{"compound": "tetragonal GeSi₅", "space_group": "I4̄m2, no. 119", "method": "PBE", "frequency of the lowest Γ-point optical mode (negative values denote imaginary frequencies) [cm⁻¹]": 111.7}
{"compound": "trigonal Sn₂CuAg", "space_group": "P3̄m1, no. 164", "method": "PBE", "volume [Å³ per atom]": 21.9}
{"compound": "HfVNb2N4", "space_group": "P2/m", "method": "PET-OMat-S (machine-learned potential)", "bulk elastic modulus [GPa]": 269}
{"compound": "rhombohedral InB₂P₃", "space_group": "R3, no. 146", "system": "(112̄0) biaxial strain, ε = -1%", "method": "PBE", "calculated bandgap energy [eV]": 0.39}